Computed values

HfTa$_{4}$NbC$_{6}$ (space group P3m1) was studied in r²SCAN, where its volume equals 11.3 Å^3/atom.